Computed values

Calculations on Ag₃In₈La₃ (space group Immm, no. 71) with r2SCAN yield a G of 34.5 GPa, a Young's modulus E of 87.7 GPa, a Poisson ratio of 0.27, a density of 7.86 g/cm^3, a B of 64.1 GPa and a universal elastic anisotropy (A_U) of 0.65.